ordered In₁.₅Ga₀.₅O₃ (No. 155) (+1.5% biaxial strain parallel to (101̄0)) was studied in DFT (PBEsol), where its lattice parameter along the a axis equals 5.359 Å, its lattice constant c equals 28.96 Å, its D_calc equals 6.959 g/cm³, its average nearest-neighbor distance equals 2.058 Å, its minimum distance from In to its nearest neighbors equals 2.108 Å and its longest In–neighbour distance in the first coordination sphere equals 2.326 Å.
FeNiB (No. 38) (+1.5% uniaxial strain parallel to [001]) was studied in DFT (PBE), where its lattice parameter along the a axis equals 4.201 Å, its lattice parameter b equals 7.074 Å, its lattice constant c equals 7.233 Å, its D_calc equals 7.747 g/cm³, its average nearest-neighbor distance equals 2.133 Å and its minimum distance from Fe to its nearest neighbors equals 2.149 Å.
ilmenite-type manganese metagermanate (No. 148) was studied in DFT (PBEsol), where its lattice parameter along the a axis equals 5.010 Å, its lattice constant c equals 14.31 Å, its D_calc equals 5.621 g/cm³, its average nearest-neighbor distance equals 1.919 Å, its minimum distance from Ge to its nearest neighbors equals 1.883 Å and its longest Ge–neighbour distance in the first coordination sphere equals 1.952 Å. Measurements on MnGeO3 (R-3) find a = 5.013 Å (ilmenite, high-pressure phase). Measurements on MnGeO3 (orthopyroxene (enstatite type), Pbca) find a density of 4.777 g/cm³ (X-ray lattice constants).
Within DFT (PBE), WVO₄ (No. 10) is found to have a lattice parameter along the a axis of 4.758 Å, a lattice parameter b of 2.856 Å, a lattice constant c of 4.770 Å, a D_calc of 7.659 g/cm³, an average nearest-neighbor distance of 1.967 Å and a lattice angle β of the conventional cell of 91.86 deg.
Within DFT (PBEsol), MgZnSn₂O₆ (No. 146) (+1.5% biaxial strain parallel to (0001)) is found to have a lattice parameter along the a axis of 5.369 Å, a lattice constant c of 13.93 Å, a D_calc of 6.064 g/cm³, an average nearest-neighbor distance of 2.050 Å, a minimum distance from Sn to its nearest neighbors of 2.045 Å and a longest Sn–neighbour distance in the first coordination sphere of 2.156 Å.
Ti₂Ru₄PtAl₃ (No. 160) (-3% uniaxial strain parallel to [0001]) was studied in DFT (r2SCAN), where its lattice parameter along the a axis equals 4.320 Å, its lattice constant c equals 25.41 Å, its D_calc equals 9.413 g/cm³, its average nearest-neighbor distance equals 2.515 Å, its minimum distance from Ru to its nearest neighbors equals 2.456 Å and its longest Ru–neighbour distance in the first coordination sphere equals 3.037 Å.
Within r²SCAN+D3(BJ), ordered WS₁.₂Se₀.₈ (No. 8) (-0.8% biaxial strain parallel to (001)) is found to have a lattice parameter along the a axis of 15.69 Å, a lattice parameter b of 3.198 Å, a lattice constant c of 11.27 Å, a D_calc of 8.390 g/cm³, an average nearest-neighbor distance of 2.434 Å and a minimum distance from W to its nearest neighbors of 2.396 Å.
Within DFT (PBE), CaMnTe₂ (No. 12) (-0.75% uniaxial strain parallel to [010]) is found to have a lattice parameter along the a axis of 7.525 Å, a lattice parameter b of 4.274 Å, a lattice constant c of 7.506 Å, a D_calc of 5.113 g/cm³, an average nearest-neighbor distance of 2.987 Å and a minimum distance from Mn to its nearest neighbors of 2.926 Å.
vanadium dioxide (No. 62) was studied in DFT (PBEsol), where its lattice parameter along the a axis equals 5.867 Å, its lattice parameter b equals 3.794 Å, its lattice constant c equals 8.400 Å, its D_calc equals 2.946 g/cm³, its average nearest-neighbor distance equals 1.790 Å and its minimum distance from V to its nearest neighbors equals 1.754 Å. In experiments on VO2 (P21/c), the density is 4.65 g/cm³ (specific gravity).
A sheet of MoSe2 was studied in DFT (PBE), where its lattice parameter along the a axis equals 3.321 Å, its average nearest-neighbor distance equals 2.543 Å, its thickness excluding van der Waals radii equals 3.342 Å, its minimum distance from Mo to its nearest neighbors equals 2.543 Å and its longest Mo–neighbour distance in the first coordination sphere equals 2.543 Å.
MnFe₃ (No. 12) (+2% biaxial strain parallel to (001)) was studied in DFT (PBE) (remark: doubtful), where its lattice parameter along the a axis equals 8.460 Å, its lattice parameter b equals 2.525 Å, its lattice constant c equals 4.325 Å, its D_calc equals 8.134 g/cm³, its average nearest-neighbor distance equals 2.499 Å and its minimum distance from Fe to its nearest neighbors equals 2.494 Å.
Within DFT (PBEsol), a free-standing 2D crystal of MoReS₄ is found to have a lattice parameter along the a axis of 3.086 Å, a lattice parameter b of 5.459 Å, an average nearest-neighbor distance of 2.378 Å and a thickness excluding van der Waals radii of 3.293 Å.